{"formula": "non-crystalline InGaZnO4 formed by cooling at 3 kelvin per picosecond", "case": "Ga atom (bonded to 4 O at 1.80 to 1.91 Å), non-defective cell, melt-quench realization 1", "xc": "HSE06 on r²SCAN geometries", "remark": "such values missed their lab check; a learned potential made the glass", "⁷¹Ga NMR quadrupolar coupling parameter C_Q [MHz]": 25.5}